Simulation summary

monoclinic ZrO2, pair made of C replacing O and Ge replacing Zr, charge +1, spin 1/2, on the O site with 4 Zr at a mean 2.21 Å, about C1 symmetry, nucleus: Ge with 3 O at 1.78 to 1.81 Å and 1 C at 1.90 Å, part of the defect, 1.9 Å from the atom with the most spin by HSE06 (remark: this charge is never the stable one) -> nuclear quadrupole coupling constant CQ of ⁷³Ge 80.0 MHz, EFG asymmetry parameter η 0.22, N↑ − N↓ in the atom's Voronoi cell 0.012 electrons, atomic s spin population ρs (PAW sphere) -0.008 electrons, d-orbital spin population in the atom's PAW sphere 0.009 electrons